Crystal, System, Functional, Remark, Result
RuCp2 adsorbed on bare RuAl(110), "coverage 1.00 per nm², intact", r2SCAN+rVV10, "at best metastable, as a reacted form is lower in r2SCAN+rVV10", shortest bond from adsorbate C to surface Ru 2.46 Å; largest change in C-H bond length on adsorption 0.032 Å; largest change in Ru-C bond length on adsorption 0.025 Å; largest change in C-C bond length on adsorption 0.021 Å
aqueous [Ba(HO2)(H2O)8]⁺, "capped square antiprismatic, singlet, ligand bound by 1 O, protonated at O; ligand, in any protonation state: peroxide", B3LYP-D4/C-PCM with no outer waters, -, highest harmonic wavenumber 3848 cm-1
a-HfO₂ (6.7 OH/nm²), "tetrakis(tert-butoxo)hafnium adsorbed on a full inhibitor layer of aniline (bound by aniline + OH* → C6H6N* + H2O; 4.2 per nm²), less one molecule per cell,, 1.19 nm² surface unit cell", transition-state theory on rev-vdW-DF2//r2SCAN+rVV10, not checked against measurements; crowded by its periodic images; one patch of a glass that a learned potential made; with estimated vibrations, log10 of the rate constant of molecular desorption in s⁻¹ (150 °C) 11.4
a single Fe adatom on monolayer MoS2, -, rev-vdW-DF2, the same calculation in r2SCAN+rVV10 missed its lab check on barriers, hopping diffusion barrier in the easiest direction 0.771 eV